- InGaZnO4 in the amorphous phase, O atom (bonded to 1 In and 2 Ga; 3.10 Å from the defect) at an O vacancy holding two H (charge +2; as one H on metal and a hydroxyl; the missing O was bonded to 1 In, 1 Ga and 1 Zn; nearest metals Zn at 1.9 Å, Ga at 2.0 Å, In at 2.5 Å, Ga at 2.7 Å and Ga at 3.1 Å): DFT (r2SCAN) (remark: not checked against measurements; a learned potential made the glass; without the cell's charged background, about 0.2 eV higher per unit of positive charge; with the core hole its sign may differ) initial-state oxygen 1s core-electron binding energy minus its mean value in the film without defects 0.14 eV, initial-state ΔBE(O 1s) vs. the same atom without the defect 0.24 eV